crystal & symmetry & case & functional & remark & result \\
\hline
CaCu2As2 & Cmme & - & r2SCAN & - & density of states within about 0.4 eV of the Fermi level 0.281 states/eV per atom \\
rhombohedral O$_2$SnV (11-20) & R-3m, No. 166 & 7.6 Å thick & HSE06 & doubtful & work function 3.82 eV \\
tetragonal Mo$_4$Ta$_2$Ti$_5$W & I4/mmm, No. 139 & - & PBEsol & - & formation energy -0.06 eV/atom \\
YSc2In3Te6 & C2/m & Pb substituting for In (site 2 of 2), 1 in 9 & r2SCAN & - & lattice constant a 7.476 Å; lattice constant b 12.88 Å; lattice constant c 8.258 Å; mean distance from the doped site to its 6 nearest neighbours 3.295 Å; change in volume per atom -0.641 % \\